When the (012) surface of Na3GaS3 [P21/c] is calculated with r²SCAN, the surface energy is 0.34 J/m2. We ran derived from AMSET without the carriers' screening of phonons (r2SCAN's bands fitted to HSE06's, with spin-orbit coupling), and from the phonons' Boltzmann equation (r2SCAN) on HgGeN2 [No. 33] and found that its peak figure of merit with electrons at 900 K for the lattice scaled from 300 K is 0.2833.